1. surface-bound W(C6H6)2 on silicon-terminated tetragonal WSi2(112): rev-vdW-DF2 adsorption zero-point energy difference, adsorbed minus free state 0.08 eV, q_ads (Bader) 0.48 e, ΔΦ_ads at an area of 1.66 nm² per adsorbate -1.66 eV, largest harmonic frequency of the adsorbed species 3107 cm-1
2. AlH2F adsorbed on Ir(111): rev-vdW-DF2 (remark: a bond is so stretched that an adsorbate may be little more than its pieces) adsorption zero-point energy difference, adsorbed minus free state 0.07 eV, q_ads (Bader) 1.06 e, ΔΦ_ads at an area of 1.03 nm² per adsorbate 0.19 eV, largest harmonic frequency of the adsorbed species 2012 cm-1